compound	symmetry	system	functional	result
Al5W2	P4/mbm, No. 127	-	HSE	computed band gap 0.0 eV
BRu	P-6m2, No. 187	Li_Ru, 1-in-18 replacement	HISS	density of states N(E) averaged over approximately EF ± 0.4 eV 0.172 states/eV per atom